Computed values

With PBEsol on r²SCAN geometries, we obtain for copper impurity atoms dissolved in tungsten hemicarbide (W2C) (space group P-31m, #162) (rich limits set by the pure elements or spontaneous vacancies, ignoring other compounds) (remark: the same calculation in r2SCAN missed its lab check) an equilibrium activation energy Q for diffusion via W vacancies in the W-rich limit, measured from its lowest-energy site of 4.53 eV and an activation energy for W-vacancy-mediated diffusion at equilibrium under C-rich conditions, referenced to the most stable site of 4.42 eV.